Simulation summary

DFT-HSE06 run on Fe5Sb3As in Imm2 finished: DOS within ~0.4 eV of EF = 0.303 states/eV per atom, degree of spin polarisation around EF = -7.33 %, highest spin moment of any atom = 3.083 μB
DFT-r2SCAN run on SrCuP in P63/mmc finished: DOS within ~0.4 eV of EF = 0.117 states/eV per atom
HSEsol run on Cs2UO4 in I4/mmm, (100) facet, thickness t = 6.6 Å (remark: doubtful: it includes the strain energy of another functional's geometry) finished: surface energy σ = 0.51 J/m2
r2SCAN+D4 run on InGaAl4As6 in Pm finished: theoretical maximum bandgap in the neighbourhood of the Fermi energy = 1.568 eV, theoretical occupied-unoccupied gap = 1.568 eV
DFT-r2SCAN run on HPbOI, two-dimensional (2D) nanosheet finished: cell parameter a = 4.288 Å, unit cell dimension b = 11.82 Å, thickness between the outermost atoms = 4.378 Å
vdW-DF-C09 run on Rh2CuSi in P4/mmm finished: DOS within ~0.4 eV of EF = 0.476 states/eV per atom
DFT-HSE06 run on Al2PAs in I-42d finished: theoretical minimum direct band gap = 2.150 eV
r2SCAN+D3(BJ) run on ZrSeTe in Cm, Sb_Te (site 1 of 4), 1 of 12 replaced finished: cell parameter a = 14.70 Å, unit cell dimension b = 3.863 Å, cell parameter along the c axis = 13.48 Å, average distance from the dopant site to its 3 nearest neighbors = 2.908 Å, volume change per atom = -1.075 %
DFT (LDA) run on Ba4Ir3RhSb4F4 in I-42m (remark: doubtful: it includes the strain energy of another functional's geometry) finished: formation energy from the elements = -1.89 eV/atom
PET-MAD-S 1.6 (machine-learned potential) run on L12 NbRu3, vanadium substituting for Nb, 1 of 8 replaced finished: substitution energy E_sub = 0.43 eV
DFT-r2SCAN run on Ti2Cr2CN3 in R-3m, neutral Cr-on-Ti antisite, 32-atom cell finished: DOS within ~0.4 eV of EF = 0.464 states/eV per atom, degree of spin polarisation around EF = 37.70 %, total spin magnetic moment of the cell = 21.97 μB, highest spin moment of any atom = 2.442 μB
r2SCAN+SOC run on HfZr2TiSi8 in Amm2, Nb_Zr, 1 of 8 replaced finished: DOS within ~0.4 eV of EF = 0.283 states/eV per atom